Simulation summary

formula & system & functional & remark & nuclear quadrupole coupling constant C_Q of ¹⁷O [MHz] & asymmetry η_Q of the quadrupole coupling tensor \\
\hline
glassy InGaZnO4 & O atom (neighbours Ga at 1.95 Å (which has 5 O), Zn at 2.06 Å (4 O), In at 2.12 Å (5 O), In at 2.29 Å (5 O); 1.58 Å from the defect) at an O vacancy (charge +2; the missing O was bonded to 1 In, 1 Ga and 2 Zn; nearest metals Ga at 2.0 Å, Zn at 2.1 Å, Zn at 2.2 Å, In at 2.4 Å and Ga at 3.5 Å) & HSE06 on r2SCAN geometries & such values missed their lab check; a learned potential made the glass & -3.01 & 0.65 \\